* TiIr3O8 (C2/m), at 5 GPa: vdW-DF average DOS within approximately ±0.4 eV of the Fermi level 0.432 states/eV per atom
* Hf1 N3 Nb1 Ti1 (P3m1), -1.6% biaxial strain in the (0001) plane: PET-MAD-S 1.6 (machine-learned potential) atomic volume 10.5 Å³/atom